First-principles data

Crystal; System; Method; Remark; Mean energy of the minority-spin W d level in the conduction band above the valence band edge [eV]; E_min − E_VBM of the minority-spin W d level in the conduction band [eV]; top of the minority-spin W d-derived conduction-band states, measured from the valence band maximum [eV]; Occupancy of the minority-spin W d level in the conduction band [%]; Share on W of the minority-spin W d level in the conduction band [%]
Zn2SnO4 (P4122) with W on 3.12% of the Zn sites (7.7×10²⁰ cm⁻³); periodic array of neutral dopants, site beside 6 O, at the undoped r2SCAN lattice, site symmetry 2, no spin-orbit coupling; r²SCAN; not checked against measurements; 5.17; 4.84; 5.58; 0.0; 45